We ran r²SCAN with HSE06 band edges on the phosphorus interstitial in rutile MgF2 [P42/mnm, no. 136] (remark: a lower state may be missing; the host's gap may be too narrow) and found that its (0/+1) CTL above the VBM is 5.84 eV, its (0/+1) CTL below the CBM is 3.62 eV, its (-1/0) CTL above the VBM is 6.48 eV and its (-1/0) CTL below the CBM is 2.98 eV.
We ran DD-RSH-CAM on substitutional carbon on the zinc site in cubic ZnTe [F-43m, no. 216] (remark: spin-orbit coupling matters here, and is left out) and found that its (+1/+2) CTL above the VBM is 0.41 eV, its (+1/+2) CTL below the CBM is 2.39 eV, its (0/+1) CTL above the VBM is 0.77 eV, its (0/+1) CTL below the CBM is 2.03 eV, its (-2/0) CTL above the VBM is 2.00 eV and its (-2/0) CTL below the CBM is 0.80 eV.
When substitutional carbon on the oxygen site in rutile GeO2 [P42/mnm, no. 136] is calculated with r²SCAN with HSE06 band edges (remark: the host's gap may be too narrow), the (-1/0) CTL above the VBM is 2.16 eV and the (-1/0) CTL below the CBM is 1.59 eV.
We ran r²SCAN+rVV10 on Mo on Te's site beside a vacancy of Te across the layer in free-standing monolayer 2H-MoTe2 (remark: such values missed their lab check) and found that its (+1/+2) CTL above the VBM is -0.53 eV, its (+1/+2) CTL below the CBM is 1.70 eV, its absolute (+2/+1) transition level (vacuum level = 0) is -5.61 eV, its (0/+1) CTL above the VBM is 0.14 eV, its (0/+1) CTL below the CBM is 1.03 eV and its absolute (+1/0) transition level (vacuum level = 0) is -4.93 eV.
We ran HSE06 on the copper interstitial in trigonal LiNbO3 (remark: a lower state may be missing; less sure for a partly filled d or f shell; a charge may not be stable; an unsure finite-size correction; the carriers may be the host's own; the host's gap is unsure; the guest may have taken a host atom's site; this method missed its lab check) and found that its (+4/+5) CTL above the VBM is 0.16 eV and its (+4/+5) CTL below the CBM is 5.07 eV.
We ran DD-r²SCAN on a nitrogen–silicon divacancy in beta-Si3N4 [P63/m, no. 176] (most stable configuration of each charge state) (remark: not checked against measurements) and found that its (-3/-1) CTL above the VBM is 2.89 eV, its d(E_T − E_V)/dp, -1/-3 level is 20 meV/GPa and its d[E_C − ε(-1/-3)]/dP is -6 meV/GPa.
When a single Ga impurity atom in fluorosilicate glass (FSG) (SiOF) with 7% F (energetically preferred site of each cell, arithmetic mean over cells) is calculated with DD-PBE0 on r²SCAN geometries (remark: not checked against measurements; the glass is a bond-switching model), the (+1/+3) CTL above the VBM is 2.77 eV and the (0/+1) CTL above the VBM is 7.81 eV.
We ran r²SCAN+rVV10 on r²SCAN geometries on an excess Cu atom in non-crystalline MgAl2O4 (energetically preferred site of each cell, arithmetic mean over cells) (remark: not checked against measurements; a learned potential made the glass) and found that its (+1/+2) CTL above the VBM is 0.75 eV and its (-1/+1) CTL above the VBM is 3.47 eV.